According to DFT (r2SCAN), an added Sn atom in a-La₂O₃ (charge +4, mean over cells' lowest sites) (remark: this method missed its lab check; a learned potential made the glass) has a distance from Sn to its nearest atom of 1.99 Å.

According to RPBE//rev-vdW-DF2, the reaction SiH2I2* → SiH2I* + I* on Si-terminated IrSi(011) (axes b < a < c) precovered with 7.6 Si per nm² (1.57 nm² cell) (remark: DFT didn't follow the whole path) has an energy of the transition state relative to the gas-phase reactant of 0.50 eV.